Computed values

amorphous InGaZnO$_{4}$ with an areal OH density of 6.9 groups/nm², reaction O-H* + Ta(NMe2)5 → O-Ta(NMe2)4* + HNMe2 (first ligand exchange), A = 1.16 nm² per surface cell by RPBE//r2SCAN+rVV10 (remark: r2SCAN+rVV10 missed its lab check on barriers; a barrierless path may exist; crowded by its periodic images; one patch of a glass that a learned potential made; other bonds change too; the saddle may be that of another motion) → barrier for the back reaction of the adsorbed products 1.49 eV
clean (111) surface of nickel, etch step HCl(g) → Cl (on 3 Ni) + H (on 3 Ni) (HCl breaking its H-Cl bond), surface area of 0.83 nm² per cell by r2SCAN+rVV10 (remark: not checked against measurements) → energy change from the separated reactants to the product -2.16 eV